First-principles data

compound & symmetry & theory & product of resistivity and electron mean free path along the least favourable axis [×10⁻¹⁶ Ω m²] \\
\hline
monoclinic Ca$_2$La & C2/m & r2SCAN meta-GGA & 120 \\